Within BLYP, C14 TiCr2 (P63/mmc) is found to have a magnetization M of 0.0 Bohr magnetons per atom. Th7Rh3 (P63mc) was studied in r²SCAN+rVV10, where its magnetization M equals 0.0 Bohr magnetons per atom. Within OFR2, chalcopyrite AgFeSe2 (I-42d) (remark: in its own antiferromagnetic order) is found to have a magnetization M of 0.0 Bohr magnetons per atom. Within vdW-DF3-opt2, Ba2CuTeO6 (C2/m) (remark: in its own antiferromagnetic order) is found to have a magnetization M of 0.0 Bohr magnetons per atom.